Computed values

Formula; Space group; Method; Remark; Result
Sr2NiIn2; C2/m; r²SCAN; -; "C11 51.8 GPa; C12 28.3 GPa; C13 23.4 GPa; C22 52.6 GPa; C23 34.1 GPa; C33 74.2 GPa"
SrCuSi; P63/mmc; r²SCAN; -; "C11 109 GPa; C12 67.9 GPa; C13 29.9 GPa; C33 102 GPa; C44 34.4 GPa"
CrSnB₂O₆; P-1; r²SCAN+U; -; "C45 2.0 GPa; C46 -1.9 GPa; C56 -31.9 GPa"
Ti₆CP₂; C2/m; r²SCAN; -; "C44 121 GPa; C55 106 GPa; C66 118 GPa; C15 -8.5 GPa; C25 3.1 GPa; C35 10.5 GPa"
Ag5BiSe4; C2/m; r²SCAN; elastically unstable; "C11 103 GPa; C12 38.0 GPa; C13 52.3 GPa; C22 46.8 GPa; C23 27.8 GPa; C33 65.5 GPa"
Al₄Ga₅Zn₂; P-1; r²SCAN; -; "C45 -1.2 GPa; C46 0.2 GPa; C56 -5.5 GPa"
Ag₄Ca₅; C2/m; r²SCAN; -; "C44 20.6 GPa; C55 19.2 GPa; C66 16.3 GPa; C15 -3.7 GPa; C25 1.9 GPa; C35 -7.7 GPa"
PdNiBi₂O₆; P2₁/c; r²SCAN+U; -; "C11 178 GPa; C12 89.0 GPa; C13 53.8 GPa; C22 181 GPa; C23 88.1 GPa; C33 193 GPa"
TiHfCa₂P₄; P2/m; r²SCAN; -; C46 22.8 GPa
Ga₄Cu₄Sr; I4/m; r²SCAN; -; C16 12.4 GPa
BeCd₃S₄; I-42m; r²SCAN; -; "C11 89.9 GPa; C12 57.7 GPa; C13 58.0 GPa; C33 86.0 GPa; C44 33.7 GPa; C66 34.4 GPa"
La3Sb2Se; Immm; r²SCAN+rVV10; -; "C11 107 GPa; C12 16.9 GPa; C13 62.6 GPa; C22 155 GPa; C23 16.1 GPa; C33 107 GPa"
AgSrGe₂O₆; C2/c; r²SCAN; -; "C11 99.3 GPa; C12 61.6 GPa; C13 70.4 GPa; C22 89.6 GPa; C23 76.0 GPa; C33 140 GPa"
Sc₆As₃PS₂; C2/m; r²SCAN; -; "C11 211 GPa; C12 38.5 GPa; C13 40.2 GPa; C22 183 GPa; C23 71.1 GPa; C33 179 GPa"
Zn₂Rh₆B; Fm-3m; r²SCAN; -; "C11 302 GPa; C12 184 GPa; C44 88.9 GPa"
Sc₆Si₂AsSe₃; C2/m; r²SCAN; -; "C11 179 GPa; C12 34.9 GPa; C13 36.6 GPa; C22 151 GPa; C23 63.0 GPa; C33 151 GPa"
La(H2PO2)3; P-1; r²SCAN; -; "C44 10.1 GPa; C55 11.6 GPa; C66 14.6 GPa; C14 2.0 GPa; C15 -2.3 GPa; C16 0.4 GPa"
Hf₄BaTe₈; R-3m; r²SCAN+rVV10; -; "C11 77.9 GPa; C12 17.4 GPa; C13 14.9 GPa; C33 33.0 GPa; C44 14.1 GPa; C14 -7.3 GPa"
AlBi₂Se₂BrCl₄; P-1; r²SCAN+rVV10; -; "C11 37.2 GPa; C12 16.5 GPa; C13 9.4 GPa; C22 51.2 GPa; C23 11.7 GPa; C33 56.3 GPa"
PdNi₃Ti₂HfAs₄; Pm; r²SCAN; -; "C11 210 GPa; C12 105 GPa; C13 92.6 GPa; C22 226 GPa; C23 113 GPa; C33 271 GPa"
ScAg₂YS₄; P2/m; r²SCAN; elastically unstable; "C44 -1.8 GPa; C55 5.6 GPa; C66 40.3 GPa; C15 4.9 GPa; C25 2.8 GPa; C35 6.9 GPa"
C₁₄H₁₄O₂; P-1; r²SCAN+rVV10; -; "C24 0.0 GPa; C25 0.9 GPa; C26 2.2 GPa; C34 2.3 GPa; C35 -4.0 GPa; C36 -1.5 GPa"
InRuLa₂C; P4/mmm; r²SCAN; -; "C11 155 GPa; C12 33.9 GPa; C13 48.8 GPa; C33 292 GPa; C44 37.3 GPa; C66 9.9 GPa"
IrZrBa₂O₆; Fm-3m; r²SCAN; -; "C11 322 GPa; C12 108 GPa; C44 77.5 GPa"